Calculations on a free-standing (111) film of 4 cation layers cut from polar orthorhombic (Pca21) ZrO2 (polar axis c, 1×2 cell, with 1 × (O²⁻ added on the positive face and O²⁻ taken off on the negative face) per 92 Å² cell) with r2SCAN+rVV10 (remark: not checked against measurements; the k-mesh can miss a band edge) yield an ionization energy at the positive polar face of 7.02 eV, an ionization energy of the negative polar surface of 6.79 eV, an electron affinity (positive polarization face) of 3.09 eV, an electron affinity (EA) on the face with negative polarisation charge of 2.86 eV and a computed bandgap (counting any surface states) of 3.93 eV.

Calculations on a wurtzite AlN(0001) slab between two CoSi2(110) contacts held at equal potential (8 cation planes thick, fluorite-type CoSi2 strained to fit the film, abrupt single-domain model, at the interface that the polarization points away from) with r2SCAN+rVV10 (remark: not checked against measurements) yield a 2D density of N(film)···Si(electrode) close contacts of 9.6 per nm², a minimum N(film)–Si(electrode) interatomic distance d_min of 1.84 Å, an average N(film)–Si(electrode) bond length of 1.90 Å, a 2D density of N(film)···Co(electrode) close contacts of 7.2 per nm², a minimum N(film)–Co(electrode) interatomic distance d_min of 2.06 Å and an average N(film)–Co(electrode) bond length of 2.20 Å.

With rev-vdW-DF2, we obtain for atomic Mo adsorbed on Mo(110) precovered with 8.9 C per nm² (1.12 nm² cell) (remark: the surface itself rearranges; the layer rearranges into a lower form than its reference; may include a further rebuilding of the surface) a shortest molybdenum-molybdenum bond from adsorbate to surface of 2.47 Å.

With HSE06 on r2SCAN geometries, we obtain for interstitial Ni at the threading mixed (a+c) dislocation in GaN (gallium nitride) (P63mc, hexagonal) (1/3⟨11-23⟩ dislocation on (1-100), line parallel to [0001], energetically preferred core among those found, defect–defect distance along the line 10.4 Å) (remark: not checked against measurements) a thermodynamically stable defect charge state at the core, midgap Fermi level of 1 e, a thermodynamically stable defect charge state in bulk, midgap Fermi level of 1 e, a (+2/+1) transition level above the bulk valence band maximum for the defect at the dislocation core of 1.13 eV, a (+1/0) transition level above the bulk valence band maximum for the defect at the dislocation core of 1.79 eV, a (0/-1) transition level above the bulk valence band maximum for the defect at the dislocation core of 2.37 eV and a bulk defect level (+2/+1) above Ev of 1.30 eV.

Calculations on a surface Al atom (bonded to 6 Ni and 4 Al, and to Br of the adsorbate; level with the adsorbate-free surface's top heavy atom) beside adsorbed atomic Br on clean NiAl(110) (areal coverage of 1.08 per square nanometer) with r2SCAN on r2SCAN+rVV10 geometries yield a ground-state Bader charge of Al of 1.68 e and a Bader charge on Al in the core-hole state, including the charge of the hole of 0.17 e.

Calculations on zinc blende Al0.83Sc0.17N with Y on 16.7% of the cation sites (stress-free, one quasi-random Al32Sc8Y8N48 cell) with HSE06 on r2SCAN+rVV10 geometries (remark: not checked against measurements) yield an energy referenced to the wurtzite polymorph of 112.8 meV per formula unit.

Calculations on bare Cu(110) following chlorine adsorption, 1.4 × 10¹⁴ cm⁻² Cl added (periodic surface cell, 0.72 nm² in area) with RPBE//r2SCAN+rVV10 (remark: r2SCAN+rVV10 missed its lab check on level shifts) yield a Φ of 4.78 eV and a work function change relative to the unmodified surface of 0.48 eV.

With r2SCAN-D4//PBE0-D3(BJ), we obtain for the gas-phase reaction SeH(OEt) → SeH(OH) + C2H4 (remark: not checked against measurements) a reaction enthalpy at 298 K of 75.3 kJ/mol.

With ωB97X-D3(BJ), we obtain for gaseous InCl2(OtBu)⁺ (doublet, cation of: (tert-butoxo)dichloroindium) (remark: the ion is at best metastable) an energy of zero-point vibrations of 3.444 eV.

Calculations on SiHF2_ad → SiHF_ad + F_ad on RhSi(011) (MnP-type, Si-terminated, axes b < a < c) with harmonic transition-state theory on r2SCAN+rVV10//rev-vdW-DF2 (remark: the same calculation in rev-vdW-DF2 missed its lab check on barriers) yield a decadic logarithm of the forward rate coefficient in s⁻¹ at 200 °C of 9.7, a decadic logarithm of the forward rate coefficient in s⁻¹ at 300 °C of 10.2, a decadic logarithm of the forward rate coefficient in s⁻¹ at 400 °C of 10.6 and a log10 of the reverse reaction rate per site in s⁻¹ at unit coverages and 300 °C of 8.7.

Calculations on the reaction Ru(chd)(CO)3* + O* → Ru(CO)3* + cyclo[CH(O)CH2CH2CHCHCH]* on Ru(0001) precovered with 5.0 O per nm² (1.59 nm² cell, chd: 1,3-cyclohexadiene) with harmonic transition-state theory on rev-vdW-DF2 (remark: this method missed its lab check on clean surfaces' barriers; the layer rearranges into a higher form than its reference, and a lower one may exist; only an estimate, as no saddle converged; may be too fast, as any rise to the separated fragments isn't counted) yield a base-10 logarithm of the per-site forward rate constant in s⁻¹ at 200 °C and unit coverages of -15.4, a base-10 logarithm of the per-site forward rate constant in s⁻¹ at 300 °C and unit coverages of -10.3 and a base-10 logarithm of the per-site forward rate constant in s⁻¹ at 400 °C and unit coverages of -6.7.

With scalar-relativistic LDA, we obtain for a free pair of neutral beryllium and gold atoms (lowest state found, impact parameter b = 0, vs. Ecm) (remark: not checked against measurements) a minimum approach distance at an energy of 1 eV of 1.477 Å, a minimum approach distance at an energy of 3 eV of 1.404 Å, a minimum approach distance at an energy of 10 eV of 1.249 Å, a minimum approach distance at an energy of 30 eV of 1.050 Å, a minimum approach distance at an energy of 100 eV of 0.812 Å and a minimum approach distance at an energy of 300 eV of 0.595 Å.

With DFT-r2SCAN, we obtain for interstitial H in 3C-SiC (F-43m) (in the lowest form on its migration path) (remark: not checked against measurements) a lowest principal value of the force dipole tensor at defect charge q = +1, Fermi level at the top of the valence band (positive when it dilates the crystal) of -1.0 eV, an intermediate principal double-force moment of the defect (elastic dipole, positive = expansive), charge +1, Fermi level at the top of the valence band of 4.4 eV and a largest eigenvalue of the defect force-dipole tensor at charge +1, with the Fermi level at the valence band edge (positive when the defect expands the lattice) of 5.8 eV.

With r2SCAN-D4//ωB97X-D3(BJ), we obtain for the gas-phase dissociative electron attachment e⁻ + Al(OiPr)2 → Al(OiPr) + OiPr⁻ (remark: not checked against measurements) a reaction threshold energy from thermochemistry at 0 K of 1.22 eV.

With DFT-PBEsol, we obtain for Y_Si in diamond cubic Si (Fd-3m, cubic) (charge state -1, Y relaxed off-center) (remark: from a small supercell, whose images affect the defect strongly; rough, as it relaxed to another structure than r2SCAN's; that move may be an artifact of one k-point; rough, as its distortion may be an artifact of one k-point) an interatomic distance between Y and the 4th nearest of the silicon atoms neighboring it or its starting position of 2.91 Å, an Y–Si stretching force constant for the 4th nearest Si among the neighbors of Y and of its initial site of 3.3 eV/Å², an interatomic distance between Y and the 5th nearest of the silicon atoms neighboring it or its starting position of 2.95 Å and an Y–Si stretching force constant for the 5th nearest Si among the neighbors of Y and of its initial site of 2.6 eV/Å².

Calculations on the polar Pca2₁ phase of Hf0.5Zr0.5O2 with 3.12 cat.% Ca and compensating vacancies on 1.56% of O sites (biaxially strained (0%) (111) film, one Zr16Hf15CaO63 special quasi-random supercell, monodomain state, direction 1 the long axis and direction 3 the polar axis, with P measured from fluorite) with DFT-PBEsol (remark: not checked against measurements) yield a stiffness matrix element C11 of 363 GPa, a stiffness matrix element C22 of 374 GPa, a stiffness matrix element C33 of 370 GPa, a stiffness matrix element C23 of 127 GPa, a stiffness matrix element C13 of 117 GPa and a stiffness matrix element C12 of 146 GPa.

Calculations on Zn on In's site next to a vacancy of In in bixbyite In2O3 (Ia-3) (charge -1, spin 1/2, on the In site with 6 O at a mean 2.18 Å and the In site with 6 O at a mean 2.19 Å, about C1 symmetry, nucleus: O with 4 In at 2.16 to 2.26 Å, 3.62 Å from the atom with the most spin) with r2SCAN on HSE06 geometries (remark: in a test radical the isotropic part was over 25% off the all-electron value) yield a ¹⁷O hyperfine coupling (Axx + Ayy + Azz)/3 of -5.93 MHz and an anisotropic ¹⁷O hyperfine coupling constant b (A∥ = a + 2b) of -3.33 MHz.

Calculations on a Si atom (in a molecule with no bond to the surface; bonded to 3 O and C) of intact adsorbed (3-aminopropyl)triethoxysilane on α-cristobalite SiO2(101) surface with 4.9 single silanol groups per nm² (areal coverage of 0.61 per square nanometer) with HSE06 ΔSCF on r2SCAN+rVV10 geometries (remark: not checked against measurements) yield a core-level Si 2p3/2 binding-energy shift (relative to Si bonded to 3 O and C in gaseous APTES) of 0.38 eV.

Calculations on an O atom (of a hydroxyl; neighbours Zn at 2.05 Å (which has 4 O), Zn at 2.09 Å (5 O), In at 2.28 Å (6 O); H at 0.971 Å; 0.97 Å from the defect) at interstitial H (charge +1; as a hydroxyl; nearest metals Zn at 2.3 Å, Zn at 2.3 Å, Zn at 2.5 Å, In at 2.6 Å and Ga at 2.9 Å) in amorphous InGaZnO4 with r2SCAN with half a core hole (remark: such values missed their lab check; a learned potential made the glass) yield a change in oxygen K-edge X-ray absorption onset energy from that of the same atom without the defect of 2.53 eV and a centre-of-gravity shift of the O K-edge absorption spectrum with respect to the same atom in the defect-free cell of 1.39 eV.

Calculations on the gas-phase dissociative electron attachment e⁻ + Sn(O)Me → SnO + CH3⁻ with CCSD(T)//ωB97X-D3(BJ) (remark: not checked against measurements) yield a reaction threshold energy from thermochemistry at 0 K of 0.34 eV.

Calculations on the polar Pca2₁ phase of ZrO2 with 6.25 cat.% Gd and compensating vacancies on 1.56% of O sites ((001) film, biaxial strain ε = -1%, one quasi-random cation arrangement in a Zr30Gd2O63 cell) with DFT-r2SCAN (remark: not checked against measurements; 4f levels left out) yield a computed bandgap (counting any defect levels) of 4.02 eV.

Calculations on a 6-atom Ti cluster on bare β-Mo2N(001) (lowest form found, unreacted with the surface) with RPBE (remark: the same calculation in r2SCAN+rVV10 missed its lab check; rests on an intact structure that is metastable against reacting with the surface) yield a per-atom dissociation energy of the supported cluster into isolated adatoms of 0.69 eV, a detachment energy of one atom to an isolated adatom of 0.98 eV, a formation energy per atom with respect to bulk metal of 0.28 eV, an E_bind per atom, free-atom reference (positive = stable) of 4.53 eV, a ΔE of fission into supported clusters of size 4 and 2 of 0.98 eV and a ΔE of fission into supported clusters of size 3 and 3 of 1.32 eV.

Calculations on splitting of IrH(CO)2* into co-products IrH(CO)* and CO* on the (111) face of iridium with r2SCAN+rVV10//rev-vdW-DF2 (remark: the same calculation in rev-vdW-DF2 missed its lab check) yield a forward activation barrier from the adsorbed reactant of 0.22 eV.

With scalar-relativistic MP2, we obtain for a free pair of neutral strontium and cadmium atoms (lowest state found, impact parameter b = 0, vs. Ecm) (remark: not checked against measurements) a minimum approach distance at an energy of 3000 eV of 0.4808 Å.

With r2SCAN-D4//ωB97X-D3(BJ), we obtain for electron-impact production of N⁺ from gaseous SiN with neutral Si and 2 free electrons in the final state (parent molecule: silicon mononitride) (remark: not checked against measurements) a reaction threshold energy from thermochemistry at 0 K of 19.33 eV.

Calculations on N on O's site in amorphous Ga2O3 (at an O site originally bonded to Ga at 1.86 Å, Ga at 1.86 Å, Ga at 1.91 Å, Fermi level at the conduction band minimum, against ½N2 and ½O2) with HISS (remark: a learned potential made the glass; not checked against measurements, and a related check on crystals missed; a single hole may be bound too weakly; one site in one model) yield an E_f (q = 0) of 5.08 eV.

With ωB97M-V//ωB97X-D3(BJ), we obtain for the gas-phase dissociative electron attachment e⁻ + PdMe → Pd + CH3⁻ (remark: not checked against measurements) a reaction threshold energy from thermochemistry at 0 K of 1.61 eV.

Calculations on a V_O–NH complex near the a-SiO2/a-InGaZnO4 interface (model 2) (d_int = 1.3 Å (in a-InGaZnO4, from interface #2)) with DFT-HSE06 (remark: one site in one model; a lower structure may be missing; includes a wider rearrangement of the stack; its depth differs with its charge; not checked against measurements) yield a binding energy of NH at the defect relative to a free NH radical (positive if bound), same charge +2 before and after of 1.64 eV.

Calculations on interstitial H in amorphous In-Zn oxide (In:Zn = 1:2) (charge -1, with H bonded to Zn at 1.67 Å, In at 2.08 Å, and 2.52 Å from the nearest O) with DFT-r2SCAN (remark: a learned potential made the glass; this method's wavenumbers just missed their lab check) yield a highest harmonic wavenumber of H of 1503 cm⁻¹ and a net atomic charge of H from Bader analysis of -0.48 e.

With DFT-r2SCAN, we obtain for an In atom (bonded to 7 O at 2.03 to 2.64 Å) in amorphous indium gallium oxide with an atomic In:Ga ratio of 3:1 (quenched structure 2, no defects) (remark: such values missed their lab check, which had only other elements; a learned potential made the glass) a ¹¹⁵In quadrupolar coupling constant C_Q of -296 MHz and an asymmetry parameter η of the electric field gradient tensor of 0.58.

With scalar-relativistic MP2, we obtain for an isolated pair of neutral Mn and As atoms (lowest electronic state found, relative to the separate atoms) (remark: not checked against measurements) a potential energy of interaction with the atoms 2 Å apart of 0.716 eV and a potential energy of interaction with the atoms 2.2 Å apart of -0.104 eV.

Calculations on the reaction Si2* → 2 Si* on Si-terminated TaSi2(10-12) with RPBE//rev-vdW-DF2 (remark: not checked against measurements; the surface itself rearranges) yield a reaction energy with each species adsorbed separately of 0.15 eV.